DFT results

Sr2TaMoO6 (strontium tantalum molybdenum oxide) in I4/m; hybrid DFT (HSE06); ion-clamped dielectric constant: 5.06; refractive index: 2.25; birefringence Δn: 0.088; sub-bandgap reflectance: 0.148; electronic part of the polarisability (αel): 18.0 Å³ per formula unit
MnNbF6 in P-1; r²SCAN+U and HSE06; band center of the strongest IR absorption: 521 cm^-1; integrated intensity of the strongest infrared absorption band: 807 km/mol; combined IR intensity of all vibrational modes: 2976 km/mol; highest polar LO phonon frequency: 664 cm^-1
CaFeF4 in C2/c, at 300 K; r²SCAN+U; cubic anharmonic force as a percentage of the harmonic force at classical thermal displacements: 22; % of heat-carrying phonon scattering from 4ph processes: 10; wave-like tunneling share of κL in percent: 20
YOS in Cmce; DFT (r2SCAN); εs: 14.2
Sr2NiWO6 (strontium nickel tungsten oxide) in C2/m; r²SCAN+U (remark: has imaginary modes); minimum phonon frequency (negative if imaginary): -34 cm^-1; phonon cutoff frequency: 853 cm^-1
BaCaMgAs2 in Cmc21; r²SCAN and r²SCAN+rVV10 (remark: signs depend on the cell's orientation); r33^el: 2.05 pm/V; r23^el: -0.16 pm/V; r42^el: -0.17 pm/V; r13^el: 0.49 pm/V; r51^el: 0.49 pm/V
LaNiIO6 in P312, 600 K; DFT (r2SCAN); cubic anharmonic force as a percentage of the harmonic force at classical thermal displacements: 19; % of heat-carrying phonon scattering from 4ph processes: 8; wave-like tunneling share of κL in percent: 10
Ti3TeO8 in P1; DFT (r2SCAN) (remark: signs depend on the cell's orientation); linear electro-optic coefficient r43: -1.70 pm/V; linear electro-optic coefficient r53: -1.26 pm/V; linear electro-optic coefficient r32: -1.22 pm/V; linear electro-optic coefficient r21: 1.21 pm/V; linear electro-optic coefficient r23: -0.62 pm/V; linear electro-optic coefficient r12: -0.59 pm/V
Tm-Pd-In compound TmPdIn in P-62m; DFT (r2SCAN); plasma frequency along the a axis: 3.0 eV; ωp (E ∥ c): 5.4 eV
CuZnP2O7 in P-1, 600 K; DFT (r2SCAN); median group velocity of heat-carrying phonons along the direction of lowest thermal conductivity: 1.5 km/s; median relaxation time of heat-carrying phonons along the lowest-κ direction: 4.5 ps
NiAs-type AuSn; PBEsol with spin–orbit coupling; superconducting gap parameter Δ: 0.073 meV; London penetration length: 34 nm; coherence length: 2200 nm; Sommerfeld constant γ including the electron-phonon factor (1 + λ): 2.4 mJ/(K² mol of formula units); electronic density of states N(EF) for both spin directions: 0.34 per eV per atom; free-carrier plasma frequency: 7.0 eV
KI in Fm-3m, electrons; HSE06 with spin–orbit coupling; Seebeck coefficient at 300 K and a carrier concentration of 1e+18 cm⁻³: -351 uV/K; Seebeck coefficient at 300 K and a carrier concentration of 1e+19 cm⁻³: -166 uV/K; Seebeck coefficient at 300 K and a carrier concentration of 1e+20 cm⁻³: -47 uV/K
ThOTe in P4/nmm; r²SCAN+rVV10 (remark: without LO-TO splitting); highest phonon wavenumber at q = 0 (without LO–TO splitting): 409 cm^-1
CaC2-type YC2, XPS Y 3d5/2 signal; hybrid DFT (HSE06); core-level binding energy referenced to the Fermi level: 155.49 eV
CsAgSe4 (cesium silver selenide) in P2_12_12_1; DFT (r2SCAN); temperature coefficient of the conduction band edge at 300 K (fixed lattice): -0.67 meV/K; zero-point renormalization of the conduction band minimum at fixed lattice parameters: -84 meV; CBM renormalization at 300 K without thermal expansion: -235 meV
Tl2BeBr4 (thallium beryllium bromide) in P2_1/m; r²SCAN+rVV10 (remark: without LO-TO splitting); highest phonon wavenumber at q = 0 (without LO–TO splitting): 496 cm^-1
Hg4SeS3 in Pmn2_1, CB electrons; r²SCAN with spin–orbit coupling (remark: The undoped crystal's own electrons and holes change the coefficient by 10 μV/K or more up to 10¹⁸ per cm³ at 300 K, up to 10¹⁹ at 600 K and up to 10¹⁹ at 900 K, and the second set's often at heavier doping and lower temperature too. Those values hang on the overlap, and on giving electrons and holes the same relaxation time. r2SCAN can close a real gap); Seebeck coefficient at 600 K and a carrier concentration of 1e+18 cm⁻³: -63 uV/K; Seebeck coefficient at 600 K and a carrier concentration of 1e+19 cm⁻³: -76 uV/K
SmN (samarium nitride) in Fm-3m; r²SCAN with spin–orbit coupling (remark: The undoped crystal's own electrons and holes change the coefficient by 10 μV/K or more up to 10¹⁹ per cm³ at 300 K, up to 10²⁰ at 600 K and up to 10²⁰ at 900 K, and the second set's often at heavier doping and lower temperature too. Those values, of which some even have their sign reversed, hang on the gap, and on giving electrons and holes the same relaxation time. r2SCAN usually makes a gap too narrow. In the DFT code and without spin-orbit coupling, HSE06 gives these bands a gap of 0.65 eV); 300 K thermoelectric power (TEP) without doping: -207 uV/K; 600 K thermoelectric power (TEP) without doping: -100 uV/K; 900 K thermoelectric power (TEP) without doping: -59 uV/K
h-YInO3; DFT (r2SCAN); band center of the strongest IR absorption: 286 cm^-1; integrated intensity of the strongest infrared absorption band: 1667 km/mol; combined IR intensity of all vibrational modes: 3574 km/mol; highest polar LO phonon frequency: 650 cm^-1
Cu2ZnGeTe3S in Cm, 300 K; r²SCAN+rVV10; κL ∥ a (within one 100 nm grain): 3.7 W/(m·K); κL ∥ b (within one 100 nm grain): 3.6 W/(m·K); single-grain lattice thermal conductivity κl (c axis, 100 nm grain): 3.1 W/(m·K)
SrMn2(P2O7)2 in P-1; r²SCAN+U; phonon cutoff frequency: 1244 cm^-1; ωLO,max at Γ: 1239 cm^-1; average phonon frequency: 500 cm^-1; TD derived from the average phonon frequency: 960 K; max. phononic bandgap width: 174 cm^-1; zero-point energy: 93.0 meV/atom
GeF2 in Pnma, positive charge carriers (holes); r²SCAN with spin–orbit coupling; maximum power factor divided by relaxation time at 300 K: 19 ×10¹⁰ W/(m K² s); maximum power factor divided by relaxation time at 600 K: 31 ×10¹⁰ W/(m K² s); maximum power factor divided by relaxation time at 900 K: 37 ×10¹⁰ W/(m K² s)
ilmenite-type MgMnO3; r²SCAN+U; specific heat cv at 298 K: 0.688 J/g·K
RhAsO4 in I4_1md, CB electrons; HSE06 with spin–orbit coupling; Seebeck coefficient at 900 K and a carrier concentration of 1e+18 cm⁻³: -571 uV/K; Seebeck coefficient at 900 K and a carrier concentration of 1e+19 cm⁻³: -374 uV/K; Seebeck coefficient at 900 K and a carrier concentration of 1e+20 cm⁻³: -186 uV/K